formula & space group & functional & mean density of states in a window of roughly ±0.2 eV centred on EF [states/eV per atom] & ⟨vF⟩ [10⁵ m/s] \\
\hline
MoScO2 & #166 & r²SCAN & 0.486 & 4.602 \\